Ir_i in a-SiN:H ([H] = 20 at.%), Fermi level at the middle of the band gap / DD-PBE0 on r2SCAN geometries (remark: not checked against measurements; the glass is a bond-switching model; no lower charge was tried) / most stable charge state -1 e